Simulation summary

r2SCAN predicts that Ni substituting for Zr in zirconium(III) nitride (ZrN) in #225 has a Bader charge on Ni of 0.36 e, a local magnetic moment on Ni of 0.0 Bohr magnetons, a defect relaxation volume of -0.7 Å^3 and a d_min(Ni-N) of 2.00 Å.